{"compound": "antipolar orthorhombic Pbca Hf0.5Zr0.5O2 with a scandium cation fraction of 6.25% and a compensating oxygen-vacancy concentration of 1.56% of O sites", "system": "epitaxially strained to the (001) plane of the polar phase at +3% biaxial strain, in its own lowest-energy orientation, single Hf15Zr15Sc2O63 SQS", "method": "r²SCAN+rVV10", "average AIM (Bader) charge of Sc [e]": 2.12, "average AIM (Bader) charge of Hf [e]": 2.73, "average AIM (Bader) charge of Zr [e]": 2.69, "average AIM (Bader) charge of O [e]": -1.36}